crystal, symmetry, system, functional, result
NiB2O4F, No. 145, -, r2SCAN meta-GGA, maximum local spin moment 1.610 μ_B
CdCu2, I4/mmm, -, r2SCAN meta-GGA, N(E) within ~0.2 eV of E_F 0.275 states/eV per atom; ⟨v_F⟩ 11.54 10⁵ m/s
GeScSbSe2Te2, No. 119, uniaxial strain ε = +2.4% along [001], SevenNet-0 (machine-learned potential), volume per atom 29.2 Å³ per atom
Ti2ZrVSi4, Pmmm, -, revTPSS, N(E) within ~0.2 eV of E_F 0.565 states/eV per atom
K2AuYCl6, No. 225, in the K2AuSbCl6 lattice, DFT (PBEsol), directionally averaged hole effective mass (harmonic mean) 0.735 mₑ
Na3NbO8, No. 121, -, DFT (PBEsol), formation enthalpy -1.38 eV/atom
HfTiN, Cmmm, -3% biaxial strain in the (100) plane, DFT-LDA, N(E) within ~0.2 eV of E_F 0.439 states/eV per atom
WMoS2Se2, No. 8, uniaxial strain ε = +0.8% along [010], PBE+D3(BJ), static ε_r 13.4
low kalsilite (KAlSiO4), -, -2% equibiaxial strain in (0001), PET-OMat-S (machine-learned potential), strain-induced change in total energy 4.654 meV/atom; direction-averaged in-plane stress σ_ip (positive for tension) -2.579 GPa
ordered Al0.6In0.4N, No. 166, -, MACE-MPA-0 (machine-learned potential), elastic stiffness constant C44 121.3 GPa; polycrystalline Poisson's ratio ν (Hill average) 0.259; polycrystalline longitudinal elastic wave velocity v_l 8.055 km/s; transverse elastic wave velocity in the polycrystal 4.596 km/s; Debye temperature from elastic constants 699.4 K
stannite Cu2HgSiTe4, I-42m, -, DFT (PBEsol), volume per atom 27.4 Å³ per atom
TiAl3O6, No. 146, -, DFT (PBE), N(E) within ~0.2 eV of E_F 0.439 states/eV per atom; near-E_F spin polarization 100 %; maximum local spin moment 0.673 μ_B
ZrTiBr3Cl3, No. 157, +1% biaxial (0001) strain at constant perpendicular cell length, PBE+D3(BJ), N(E) within ~0.2 eV of E_F 0.540 states/eV per atom; near-E_F spin polarization 80.47 %; maximum local spin moment 0.323 μ_B; strain-induced change in total energy 0.199 meV/atom; direction-averaged in-plane stress σ_ip (positive for tension) 0.252 GPa
ordered W0.5Mo0.5Co3, No. 187, under 10 GPa pressure, DFT (PBEsol), N(E) within ~0.2 eV of E_F 0.848 states/eV per atom; near-E_F spin polarization -1.07 %; maximum local spin moment 0.261 μ_B
Pb2LaTaO6, No. 38, -, DFT (PBEsol), theoretical E_g (direct) 2.761 eV
orthorhombic WSnO4, -, -, DFT (PBEsol), longest Sn–X distance (X = first-shell neighbor) 2.352 Å